r²SCAN run on Fe2Zr3Si4 (C2/m) finished: DOS at the Fermi level = 0.43 per eV per atom
r²SCAN run on Ag5F (Cm) finished: DOS at the Fermi level = 0.23 per eV per atom
r²SCAN run on ZnPd2Ti (I4/mmm) finished: DOS at the Fermi level = 0.32 per eV per atom
r²SCAN run on Ni7MnAs2 (I4/mmm) finished: DOS at the Fermi level = 0.62 per eV per atom